Formula & Case & Theory & ZPL energy for electron capture by the +1 charge state [eV] & E$_{rel}$ (e⁻ capture at q = +1) [eV] & avg. phonon energy (e⁻ capture at q = +1) [meV] & Classical ΔE$_{b}$ for nonradiative electron capture at charge +1 [eV] & Emission maximum assuming radiative electron capture by a center of charge +1 [eV] & Emission bandwidth at 300 K for electron capture by a center of charge +1 [eV] \\
\hline
hexagonal Ga$_{2}$S$_{3}$ & S self-interstitial ($\mathrm{S_{i}}$) & r2SCAN with HSE06 band edges & 2.21 & 0.33 & 38 & 2.65 & 1.88 & 0.33 \\